Computed values

At the HISS level, the (110) Zr8Sn surface [I4/mmm] (13.6 Å slab) shows a density of states within about 0.2 eV of the Fermi level of 1.264 states/eV per atom.

At the HISS level, InGaGe2Te6 [P312] shows a computed band gap of 0.9 eV.

According to r²SCAN, a neutral native O interstitial in Ba2TiRuO6 [I4/mmm] (30-atom simulation cell) has a largest shift of a host atom of 0.478 Å.

At the SCAN level, a neutral C-on-Si antisite (site 5 of 5) in Si5C3 [P3m1] (32-atom simulation cell) shows a density of states within about 0.4 eV of the Fermi level of 0.131 states/eV per atom.

At the PBEsol+SOC level, VMo2O8 [P-3m1] shows a net moment of 0.1 μB per atom.

According to r²SCAN, the (100) SrMgGe surface [Pnma] (7.8 Å slab) (remark: doubtful: the gap is so narrow that the bands may be crossed or inverted) has a computed band gap of 0.1 eV.

According to r2SCAN+rVV10, a neutral Ni-on-Mg antisite in SrMgNiGa [R3m] (relative to the pure elements, supercell of 32 atoms) has a defect formation energy of 0.2 eV.

According to r²SCAN, Co2AgAl3 [P4/mmm] has a lattice constant a of 2.806 Å, a lattice constant c of 9.848 Å, a density of 6.566 g/cm³, a mean distance to the nearest neighbour of 2.498 Å and a mean distance from Co to its 8 nearest neighbours of 2.447 Å.